Calculated properties

ordered Si0.5Ge0.5O2 (I41md), ε_[001] = -2%, uniaxial
functional: DFT (PBEsol)
strain energy: 5.757 meV atom⁻¹
uniaxial stress (tension positive): -10.85 GPa

MoReS4, ultrathin sheet, biaxially strained in plane by +1.5%
functional: MACE-MPA-0 (machine-learned potential)
strain energy: 8.373 meV atom⁻¹
mean in-plane 2D stress (positive = tensile): 2.868 N/m

Ta5NbC3 (Cm), -1% biaxial strain in the (100) plane
functional: PET-MAD-S 1.6 (machine-learned potential)
strain energy: 4.329 meV atom⁻¹
half-trace of the in-plane stress tensor (compression negative): -4.963 GPa

PbSi2Ge3 (P3m1), +1.5% biaxial strain in the (0001) plane
functional: MACE-MPA-0 (machine-learned potential)
strain energy: 3.411 meV atom⁻¹
half-trace of the in-plane stress tensor (compression negative): 1.447 GPa

ZrTe5 (zirconium pentatelluride), ultrathin sheet, biaxially strained in plane by +0.8%
functional: DFT (PBEsol)
strain energy: 1.125 meV atom⁻¹
mean in-plane 2D stress (positive = tensile): 0.571 N/m

ordered Si0.5Ge0.25Sn0.25 (P-4m2), ε_[001] = -3%, uniaxial
functional: GFN1-xTB (tight binding)
strain energy: 3.691 meV atom⁻¹
uniaxial stress (tension positive): -1.553 GPa

ordered Sn0.25Ge0.625Si0.125 (P3m1), -0.8% (0001) biaxial strain
functional: GFN1-xTB (tight binding)
strain energy: 1.337 meV atom⁻¹
half-trace of the in-plane stress tensor (compression negative): -0.970 GPa

Ag2Cu2Al3 (I4mm), +1% biaxial strain parallel to (001), zero out-of-plane strain
functional: SevenNet-l3i5 (machine-learned potential)
remark: doubtful: it relaxed to a cell whose proportions differ from the given one's by over 8%
strain energy: 1.982 meV atom⁻¹
half-trace of the in-plane stress tensor (compression negative): 2.030 GPa

ZnCo2S4 (Fd-3m), ε_[001] = +3%, uniaxial
functional: PET-MAD-S 1.6+D3(BJ) (machine-learned potential)
strain energy: 5.509 meV atom⁻¹
uniaxial stress (tension positive): 3.880 GPa

α-sodium metavanadate (C2/c), +0.5% (100) biaxial strain
functional: DFT (PBEsol)
strain energy: 0.040 meV atom⁻¹
half-trace of the in-plane stress tensor (compression negative): 0.280 GPa

W2MoGe2Si4 (Cm), -3% uniaxial strain along [010]
functional: MACE-MPA-0 (machine-learned potential)
strain energy: 15.27 meV atom⁻¹
uniaxial stress (tension positive): -11.32 GPa

CuPt-ordered InSb0.5As0.5, -1.2% (0001) biaxial strain
functional: PET-OMat-S (machine-learned potential)
strain energy: 2.591 meV atom⁻¹
half-trace of the in-plane stress tensor (compression negative): -1.061 GPa

In2NAs (Pmn21), +3.6% biaxial strain in the (001) plane
functional: PBE+D3(BJ)
remark: doubtful
strain energy: 21.68 meV atom⁻¹

BaSrZrTiO6 (Pmm2), +3% (001) biaxial strain
functional: rigid-ion Morse (force field)
remark: doubtful
strain energy: 24.73 meV atom⁻¹
half-trace of the in-plane stress tensor (compression negative): 9.075 GPa

InGaSSe (P3m1), +4.5% (0001) biaxial strain
functional: PBE+D3(BJ)
strain energy: 27.09 meV atom⁻¹
half-trace of the in-plane stress tensor (compression negative): 3.571 GPa

Mg3ZnSi2O8 (R-3m), +2.4% biaxial strain parallel to (0001), zero out-of-plane strain
functional: DFT (PBE)
strain energy: 13.61 meV atom⁻¹
half-trace of the in-plane stress tensor (compression negative): 9.244 GPa

ZrTiO4 (Cmmm), +1.5% uniaxial strain along [010]
functional: rigid-ion Morse (force field)
strain energy: 4.053 meV atom⁻¹
uniaxial stress (tension positive): 7.332 GPa

Y6ScInN8 (C2/m), +2.25% uniaxial strain along [001], other dimensions held
functional: PET-OMat-S (machine-learned potential)
strain energy: 6.326 meV atom⁻¹
uniaxial stress (tension positive): 6.308 GPa

RuPtCu2Al8 (C222), -1.5% (001) biaxial strain
functional: PET-MAD-S 1.6 (machine-learned potential)
strain energy: 3.980 meV atom⁻¹
half-trace of the in-plane stress tensor (compression negative): -2.876 GPa

Pd6AlBBi (P-6), [0001] axis strained by -3.6%, remaining dimensions unchanged
functional: PET-OMat-S (machine-learned potential)
strain energy: 11.96 meV atom⁻¹
uniaxial stress (tension positive): -7.298 GPa

Si3H, ultrathin sheet, biaxially strained in plane by -2%
functional: BLYP
strain energy: 9.091 meV atom⁻¹
mean in-plane 2D stress (positive = tensile): -4.327 N/m

24R-SiC (R3m), -0.5% biaxial strain in the (0001) plane
functional: Vashishta (force field)
strain energy: 0.739 meV atom⁻¹
half-trace of the in-plane stress tensor (compression negative): -2.325 GPa

SiGe2N4 (I-42d), -1.5% biaxial strain parallel to (001), zero out-of-plane strain
functional: WC
strain energy: 6.423 meV atom⁻¹
half-trace of the in-plane stress tensor (compression negative): -6.476 GPa

ZnTe (F-43m), -1% biaxial strain in the (111) plane
functional: DFT-LDA
strain energy: 2.333 meV atom⁻¹
half-trace of the in-plane stress tensor (compression negative): -1.209 GPa

ordered WSe1.5S0.5 (Cm), +2.4% (001) biaxial strain
functional: rev-vdW-DF2
strain energy: 15.39 meV atom⁻¹
half-trace of the in-plane stress tensor (compression negative): 5.184 GPa

rutile-type iridium oxide, [001] axis strained by -4.5%, remaining dimensions unchanged
functional: PET-OMat-S (machine-learned potential)
strain energy: 40.76 meV atom⁻¹
uniaxial stress (tension positive): -27.49 GPa

ordered Hf0.5Ti0.5Si2 (Amm2), -3.6% (010) biaxial strain
functional: DFT (PBE)
remark: doubtful
strain energy: 32.22 meV atom⁻¹

InGa3As3Sb (Amm2), sheared by +1.5% between the [010] and [100] axes
functional: DFT (PBEsol)
strain energy: 0.399 meV atom⁻¹
shear stress: 0.335 GPa

Ga4TeSeS2 (P3m1), +0.5% (0001) biaxial strain
functional: DFT-LDA
strain energy: 0.432 meV atom⁻¹
half-trace of the in-plane stress tensor (compression negative): 0.589 GPa

SnPS3 (P21/c), +0.75% biaxial strain in the (001) plane
functional: WC
remark: doubtful: it includes the strain energy of another functional's geometry
strain energy: 2.279 meV atom⁻¹

BiSbSe3, ultrathin sheet, biaxially strained in plane by +2.4%
functional: PET-MAD-S 1.6+D3(BJ) (machine-learned potential)
strain energy: 7.521 meV atom⁻¹
mean in-plane 2D stress (positive = tensile): 1.678 N/m

MgCr2O4 (magnesium chromite) (Cmc21), [001] axis strained by +1%, remaining dimensions unchanged
functional: rigid-ion Morse (force field)
strain energy: 1.105 meV atom⁻¹
uniaxial stress (tension positive): 3.672 GPa